Computed values

## Cu1 Mn2 Pt1 in F222
HISS results
remark: not the ground state
near-Fermi-level density of states (DOS, window half-width ≈ 0.4 eV): 0.245 states/eV per atom
spin polarisation near the Fermi level: -10.16 %
largest local magnetic moment (spin contribution): 4.483 Bohr magnetons

## La1 N2 O1 Ta1 in P2_1/m, (010) facet, slab thickness = 7.8 Å
DFT (PBEsol) results
surface formation energy: 1.0 J/m²

## Ga3 Nb1 Zr4 in I4/mcm
DFT (PBEsol) results
heat of formation: -0.6 eV atom⁻¹

## Ba2 Ca2 Cd1 Zn1 in Pm
r2SCAN meta-GGA results
ΔH_mix relative to BaCaZn (Cmcm) and BaCaCd (Cmcm): 6.460 meV per atom

## Pt1 U1 in R-3m, (11-20) facet, slab thickness = 8.5 Å
PBEsol+SOC results
remark: doubtful
net magnetic moment μ: 0.5 μ_B/atom

## Ga1 Hf1 V1 in P4/nmm, (100) facet, slab thickness = 3.7 Å
DFT-LDA results
near-Fermi-level density of states (DOS, window half-width ≈ 0.2 eV): 1.487 states/eV per atom

## Al1 Ca1 Si1 in I4_1md, (100) facet, slab thickness = 4.2 Å
DFT (PBEsol) results
electron affinity (EA): 3.0 eV

## K2 Nb1 O6 Ru1 in Fm-3m, neutral interstitial H, 40-atom host supercell, chemical potentials taken from the elemental phases
r2SCAN meta-GGA results
remark: doubtful
defect formation energy: -0.5 eV

## Ni5 Pt3 in R3m
MEAM (force field) results
elastic constant C44: 67.28 GPa
ν_H: 0.346
longitudinal sound velocity v_l (polycrystalline): 4.763 km/s
transverse acoustic velocity v_T in polycrystalline form: 2.309 km/s
Debye temperature (elastic): 330.4 K

## Hg1 In4 Te3 in P2/c, neutral In vacancy (next to 2 Hg and 4 Te), periodic cell with 32 atoms
HSE12 results
near-Fermi-level density of states (DOS, window half-width ≈ 0.4 eV): 0.295 states/eV per atom

## Pb7S2Se3Te2 in P-1, I substituting for Se (site 1 of 2), 1 in 6
HSE06 hybrid DFT results
calculated width of the largest electronic gap close to E_F: 0.898 eV
calculated highest occupied to lowest unoccupied eigenvalue gap: 0.000 eV

## CoGa2Al6 in P-62m
PET-OMat-S (machine-learned potential) results
heat of formation: -0.2 eV atom⁻¹

## Pt3 Sn1 in P6_3/mmc, (0001) facet, slab thickness = 6.9 Å
r2SCAN meta-GGA results
near-Fermi-level density of states (DOS, window half-width ≈ 0.2 eV): 0.904 states/eV per atom

## CaMg2S3 in Immm, neutral Cu interstitial, 30-atom cell, from the pure elements
HSE06 hybrid DFT results
remark: doubtful: it includes the strain energy of another functional's geometry
defect formation energy: 3.3 eV

## B3 Nb1 Sc1 in Cmcm, (001) facet, slab thickness = 7.8 Å
HSE06 hybrid DFT results
calculated bandgap: 0.0 eV

## Al5 Ga1 Sb6 in R3, Sn-for-Ga substitution, sublattice concentration 1/4
r2SCAN meta-GGA results
energy of substitution: 1.2 eV

## L12 NbRu3 in Pm-3m, Lu substituting for Nb, 1 in 8
r2SCAN meta-GGA results
remark: doubtful
energy of substitution: 0.9 eV

## O1 Sn1 in P2_12_12_1, (010) facet, slab thickness = 13.6 Å
DFT (PBEsol) results
IP: 5.0 eV
measured: O1 Sn1 (P4/nmm): ionisation energy 4.65 eV (film, p-type, measured in air, photoelectron spectroscopy in air)

## Ag5 Au6 In1 in Immm, (001) facet, slab thickness = 12.2 Å
AM05 results
workfunction: 4.3 eV

## In2Ga6Se7S in P3m1, Cl substituting for Se (site 3 of 7), 1 in 21
HLE16 results
remark: doubtful: the moment doesn't fit the electron count, so bands are partly filled on this k-mesh
calculated width of the largest electronic gap close to E_F: 1.095 eV
calculated highest occupied to lowest unoccupied eigenvalue gap: 0.000 eV

## As2 Pd1 Zr1 in P4/nmm, (100) facet, slab thickness = 9.7 Å
rVV10 results
near-Fermi-level density of states (DOS, window half-width ≈ 0.2 eV): 0.598 states/eV per atom

## Ca1 Ni4 Sn2 in I4/mcm, (101) facet, slab thickness = 5.4 Å
DFT-LDA results
near-Fermi-level density of states (DOS, window half-width ≈ 0.2 eV): 0.848 states/eV per atom

## Mo1 S1 Se3 W1 in Pm, 2D sheet, 2 layers thick
DFT-LDA results
calculated bandgap: 1.0 eV

## Cd2 P2 Ra1 in P-3m1, (11-20) facet, slab thickness = 8.8 Å
HSE06 hybrid DFT results
electron affinity (EA): 2.9 eV

## Al2 Co1 La1 Mg1 in P4/mmm
HSE06 hybrid DFT results
remark: doubtful: the average over energy may be far from the value at the Fermi level itself, and can even change the other way
near-Fermi-level density of states (DOS, window half-width ≈ 0.4 eV): 0.275 states/eV per atom

## In1 La1 Se2 Te1 Zn1 in Pm
DFT (PBEsol) results
bulk elastic modulus: 25 GPa

## Cu1 H2 O5 Se1 in P-1
DFT (PBEsol) results
lattice constant a: 5.216 Å
b: 5.523 Å
lattice constant c: 7.574 Å

## Ba3SiO5 in I4/mcm, Cs substituting for Ba (8-fold site), 1 in 12
DFT-LDA results
remark: doubtful: it includes the strain energy of another functional's geometry
energy of substitution: 4.1 eV

## C3 Ga2 N3 V8 in P-3m1
MS-PBEl results
remark: doubtful: it includes the strain energy of another functional's geometry
heat of formation: -0.7 eV atom⁻¹

## Li1 Na4 O5 Sb1 in Cm
MACE-MPA-0 (machine-learned potential) results
transverse acoustic velocity v_T in polycrystalline form: 3.204 km/s
Debye temperature (elastic): 447.2 K

## Ge1 S1 Y1 in I4/mmm, (100) facet, slab thickness = 3.7 Å
DFT (PBEsol) results
near-Fermi-level density of states (DOS, window half-width ≈ 0.2 eV): 0.730 states/eV per atom

## Ag2 Ge1 In2 O6 in C2/m, neutral O vacancy (4-fold site), periodic cell with 33 atoms
r2SCAN meta-GGA results
calculated width of the largest electronic gap close to E_F: 1.468 eV
calculated highest occupied to lowest unoccupied eigenvalue gap: 1.468 eV